Calculated properties

Fm-3m Ir(111) on Fm-3m ErSb(100), fit 2 by r²SCAN+rVV10 -> work of separation (WoS) 2.80 J/m2, shortest interatomic distance across the interface 2.63 Å, work function of the film minus that of the substrate 1.50 eV
I-42d ZnGeP2(110) on F-43m GaP(110) by r²SCAN+rVV10 -> work of separation (WoS) 2.04 J/m2, shortest interatomic distance across the interface 2.33 Å, dipole potential step across the interface 0.0729 eV